Calculated properties

Calculations on a complex of Fe on the Ga site and Al on the Ga site in gallium nitride (GaN) (charge 0, spin 5/2, about C1 symmetry, nucleus: Ga with 4 N at 1.95 Å, 3.2 Å from the atom with the most spin) with HSE (remark: the isotropic part lacks core polarization) yield an isotropic hf interaction constant a of ⁶⁹Ga of 6.38 MHz and a dipolar hyperfine coupling T(⁶⁹Ga) (A∥ = A_iso + 2T) of 0.94 MHz.